Simulation summary

HSE12s predicts that the (10-10) surface of Na6OTe2 [P-3m1] (11.8 Å film) has an E_vac − E_CBM of 2.9 eV.
PET-OMat-S (machine-learned potential) gives the (100) surface of AlBAs2 [P-4m2] (5.5 Å film) a γ_surf of 0.8 J/m².
r²SCAN+D3(BJ) gives BaO₁₀ [P4/mmm] a cell volume per atom of 17 Å³/atom.
DFT-PBEsol gives Ba₅Zn₄Ga [P4/mmm] a softest optical mode frequency at q = 0 (negative if unstable) of 31.49 cm^-1.
SOGGA predicts that the (112̄0) surface of CaHgO₂ [P6₃/mmc] (film thickness 7.1 Å) (remark: doubtful: it includes the strain energy of another functional's geometry) has a γ_surf of 0.6 J/m².
DFT (LDA) predicts that Mg₅YAg₆ [P2/m] (remark: doubtful: it includes the strain energy of another functional's geometry) has a ΔEf of -0.3 eV atom⁻¹.
DFT-HSE06 gives the (010) surface of FeCo2B [Pnma] (9.8 Å film) a total magnetic moment per atom of 1.5 μB/atom.
DFT-HSE06 gives the (010) surface of ScInAl₂N₄ [C2/m] (film thickness 7.6 Å) an ionization energy of 4.6 eV.
DFT-PBEsol gives Pt₅Se₃S [P1] a N(E) within ~0.4 eV of EF of 0.323 states/eV per atom and an energy of mixing ΔE_mix (reference states: Pt₅Se₄ and Pt₅S₄, both in space group P21/c) of 4.239 meV per atom.
DFT-HSE06 predicts that a neutral titanium vacancy (V_Ti) in Ti₂MoCu [Fm3̄m] (32-atom supercell, elemental reference states) (remark: doubtful: it includes the strain energy of another functional's geometry) has an energy of formation of 3.1 eV.
r²SCAN+D3(BJ) predicts that a neutral copper vacancy (V_Cu) in CuSO₃ [C2/m] (30-atom supercell, elemental reference states) (remark: doubtful: it includes the strain energy of another functional's geometry) has an energy of formation of 2.1 eV.
HSE12 predicts that a neutral native nitrogen interstitial (Nᵢ) in Hf₂AlN MAX phase [P6₃/mmc] (32-atom supercell) has a N(E) within ~0.4 eV of EF of 0.267 states/eV per atom.
DFT-r2SCAN gives a neutral cobalt vacancy (V_Co) (next to 4 Fe, 2 Ni and 6 Pt) in Fe₃Co₂Pt₃Ni₄ [Pm] (24-atom supercell, elemental reference states) (remark: doubtful: it includes the strain energy of another functional's geometry) an energy of formation of 1.1 eV.
DFT-HSE06 predicts that the (110) surface of LaZn₄ [Cmcm] (film thickness 15.9 Å) (remark: doubtful: it includes the strain energy of another functional's geometry) has a γ_surf of 1.0 J/m².
rev-vdW-DF2 predicts that the (001) surface of Hf₂CN [I4₁/amd] (film thickness 9.1 Å) (remark: doubtful: it includes the strain energy of another functional's geometry) has a γ_surf of 2.0 J/m².
DFT-r2SCAN predicts that the (112̄0) surface of HfTi₂C₂ [R3̄m] (film thickness 6.3 Å) has an electron work function of 3.3 eV.